First-principles data

compound & symmetry & case & method & remark & result \\
\hline
Cs$_{2}$Hg$_{3}$Sn$_{2}$S$_{8}$ (cesium mercury tin sulfide) & P-1, no. 2 & - & r²SCAN & - & arithmetic mean of the Voigt and Reuss shear moduli 7.15 GPa; Hill-averaged Young's modulus 18.61 GPa; polycrystalline Poisson's ratio ν (Hill average) 0.302; longitudinal wave speed c$_{L}$ in a polycrystal 2.258 km s⁻¹; polycrystalline transverse sound velocity 1.203 km s⁻¹; elastic-constant Debye temperature T$_{D}$ 128.1 K \\
YSc$_{2}$N$_{3}$ (yttrium scandium nitride) & Pmmn, no. 59 & - & r²SCAN & - & cell length a 3.265 Å; b 4.663 Å; cell parameter along the c axis 9.844 Å \\
NbRu2Cu & P4/mmm & Ag substituting for Ru, 1 in 16 & r²SCAN & - & DOS near E$_{F}$ (about ±0.4 eV) 0.782 states/eV per atom \\
CsKPdH$_{4}$ (cesium potassium palladium hydride) & I-4m2, no. 119 & (100)-oriented surface, 9.1 Å thick layer & HISS+SOC & - & electron affinity (EA) 1.5 eV \\
Ge2ZrF8 & C2/m & sheet, 2 layers & vdW-DF3-opt2 & - & calculated VBM–CBM gap 4.6 eV \\
SrPdAuAs$_{2}$ (strontium palladium gold arsenide) & P4/nmm, no. 129 & - & PET-MAD-S 1.6 (machine-learned potential) & without LO-TO splitting & top zone-centre optical mode 196 cm⁻¹ \\
NbPt$_{2}$ intermetallic & I4/mmm, no. 139 & - & r²SCAN & - & cell length a 3.400 Å; cell parameter along the c axis 8.424 Å; crystallographic density D$_{x}$ 16.47 g/cm3; avg. NN distance r$_{NN}$ 2.749 Å; minimum nearest-neighbour distance 2.739 Å \\
Ba$_{7}$Ca intermetallic & Fm-3m, no. 225 & - & HISS & - & DOS near E$_{F}$ (about ±0.4 eV) 1.403 states/eV per atom \\
Zr$_{2}$Pd$_{9}$Ag intermetallic & P4/mmm, no. 123 & - & PBEsol & - & cell length a 3.959 Å; cell parameter along the c axis 11.85 Å \\
SrV$_{2}$O$_{6}$ (strontium vanadium oxide) & C2/m, no. 12 & Ag$_\text{Sr}$ center, 1 of 6 replaced & r²SCAN & - & calculated largest gap near E$_{F}$ 1.890 eV; calculated HOMO-LUMO energy gap ΔE$_{HL}$ 0.687 eV \\
V$_{4}$MoCr$_{3}$ intermetallic & Pmmm, no. 47 & Vac$_\text{V}$[0] center (next to 4 Cr and 4 Mo), 32 atoms per supercell, pure elements as reference & HSE06 & doubtful: it includes the strain energy of another functional's geometry & formation energy E$_{f}$ 3.8 eV \\
Y3Ag3Al8 & C2/m & Ge substituting for Al (5-fold site), 1 in 16 & r2SCAN+D3(BJ) & - & substitutional energy 0.1 eV \\